Ti3GaO6 in R3 / rMS-RPBEl (remark: doubtful: it includes the strain energy of another functional's geometry) / energy of mixing from Ga2O3 and Ti2O3 in the R-3c structure 41.92 meV/atom
TiGa3O6 in R3 / rMS-RPBEl (remark: doubtful: it includes the strain energy of another functional's geometry) / energy of mixing from Ga2O3 and Ti2O3 in the R-3c structure 58.40 meV/atom